Calculated properties

[optB88-vdW] Rb2GeBr3Cl2I (#1): hole mass (harmonic mean over directions) = 0.876 m_e, median energy of the optical transitions = 5.290 eV
[DFT-PBEsol] Ge2Bi2Te5, 2D form: hole mass (harmonic mean over directions) = 0.507 m_e
[r2SCAN+D3(BJ)] NbSI2 (#5) (remark: doubtful): hole mass (harmonic mean over directions) = 5.523 m_e
[DFT-PBEsol] MgZn5S3Te3 (#156), uniaxial [11-20] strain of +1.5%: hole mass (harmonic mean over directions) = 0.242 m_e, energy relative to the unstrained cell = 1.041 meV/atom, uniaxial stress, positive in tension = 0.996 GPa
[DFT-PBEsol] Zn6Hg2S6TeSe (#44), +1.6% (001) biaxial strain, out-of-plane dimension fixed: hole mass (harmonic mean over directions) = 0.212 m_e, energy relative to the unstrained cell = 4.523 meV/atom, mean in-plane stress, positive in tension = 2.160 GPa
[DFT (LDA)] carbon tetrafluoride phase II, under 1 GPa pressure (remark: doubtful): hole mass (harmonic mean over directions) = 7.614 m_e
[EV93] C10H8BrN3O2 (#11), +2% (001) biaxial strain, out-of-plane dimension fixed (remark: doubtful: the k-points may have missed a band edge, or a crossing of bands): hole mass (harmonic mean over directions) = 6.737 m_e
[GLLB-SC] PbCdZnSe3 (P3m1): hole mass (harmonic mean over directions) = 0.686 m_e
[DFT-PBEsol] BaSrInVO6 (#216) (remark: doubtful): hole mass (harmonic mean over directions) = 1.220 m_e
[DFT-r2SCAN] Cs3Rb2CuBiSb (R3m), at 6 GPa: hole mass (harmonic mean over directions) = 0.926 m_e
[rev-vdW-DF2] AgNCO (#11), under 3 GPa pressure (remark: doubtful): hole mass (harmonic mean over directions) = 1.194 m_e
[DFT-PBEsol] guanajuatite (bismuth(III) selenide), under +1.5% shear between [010] and [001] (remark: doubtful): hole mass (harmonic mean over directions) = 0.312 m_e [experiment: unstrained Bi2Se3 (R-3m): hole mass = 0.12 m_e]
[DFT (LDA)] bromine (#64), under 1 GPa pressure (remark: doubtful): hole mass (harmonic mean over directions) = 1.455 m_e
[DFT-PBEsol] Rb2SBr4 (#139) (remark: doubtful: two programs disagree under PBEsol): hole mass (harmonic mean over directions) = 5.733 m_e
[DFT-r2SCAN] SnZrO3 (#99): hole mass (harmonic mean over directions) = 0.544 m_e
[DFT-PBEsol] Cu2MnHfS4 (#42): hole mass (harmonic mean over directions) = 1.099 m_e, shear modulus (Hill average) = 15.19 GPa, Young's modulus (Hill average) = 42.87 GPa, highest zone-centre vibration of the computed cell = 367.7 cm⁻¹, largest spin moment on one atom = 3.940 μB, Poisson's ratio (Hill average) = 0.411